Computed values

B2GP-PLYP-D3(BJ)//ωB97X-D3(BJ) run on gaseous Ga(allyl)Me2, name: (allyl)dimethylgallium (remark: not checked against measurements) finished: vertical ionization energy = 8.39 eV, adiabatic ionization energy = 7.53 eV, adiabatic electron affinity = 0.07 eV, anion vertical detachment energy = 0.81 eV
ωB97M-V//ωB97X-D3(BJ) run on gaseous Ta(O)H(OiPr), name: hydrido(isopropoxo)oxotantalum (remark: not checked against measurements) finished: adiabatic ionization energy = 7.33 eV
r2SCAN+rVV10 run on wurtzite AlN with 12.5% Sr and 12.5% Sn on the cation sublattice, stress-free, one quasi-random Al36Sr6Sn6N48 cell, single domain finished: clamped-ion piezoelectric constant e33 = -0.46 C/m², internal-strain part of the piezoelectric constant e33 = 1.57 C/m², clamped-ion elastic constant C33 = 398 GPa
one-shot HSE06 on r2SCAN+rVV10 orbitals and geometries run on unsupported MgO(100) film (NaCl structure, Fm-3m, 8 cation layers), at +2% biaxial strain, bare (remark: not checked against measurements) finished: surface energy (mean of both faces, relative to the equally strained crystal) = 1.1 J/m², energy relative to the bulk rock salt (Fm-3m) phase without strain = 164.1 meV per cation, energy of the equally strained crystal that it was cut from relative to the bulk rock salt (Fm-3m) phase without strain = 10.3 meV per cation
r2SCAN+rVV10 run on N2O on hydroxylated α-cristobalite SiO2(101) with 4.9 Q3 silanols per nm², coverage 0.61 per nm², intact finished: net Bader charge on the adsorbate = 0.00 e, vacuum level shift on adsorption = -0.18 eV
r2SCAN+rVV10//rev-vdW-DF2 run on dissociation of CF3CO* into CF3* and CO* on the Rh(111) surface precovered with CO at 4.0 nm⁻², 1.01 nm² cell (remark: not checked against measurements; the slab's lower magnetic state isn't used) finished: reaction energy (each species adsorbed separately) = -0.76 eV
RPBE//rev-vdW-DF2 run on bond scission of adsorbed MoOBr3 that gives MoBr3* and O* on molybdenum (111) (remark: this method puts whole depositions too far uphill) finished: reaction energy (each species adsorbed separately) = -1.37 eV
transition-state theory on rev-vdW-DF2//r2SCAN+rVV10 run on a-Al2O3 slab with 7.2 surface OH per nm², reaction Mo(CO)6 → Mo(CO)5* + CO at a full inhibitor layer of butyl(dimethylamino)dimethylsilane (bound by SiMe2(nBu)(NMe2) + H* → SiC6H15* + C2H7N; 2.7 per nm²), 1.11 nm² cell, gas at 10 Pa (remark: not checked against measurements; from a constrained structure, not a true saddle; one patch of a glass that a learned potential made; the slab has a lower form; with estimated vibrations) finished: Arrhenius activation energy of the reaction from the adsorbed state (250 °C) = 5.93 eV, log10 of the rate constant of the reaction from the adsorbed state in s⁻¹ (250 °C) = -44.9, log10 of the reaction probability per collision (250 °C) = -58.7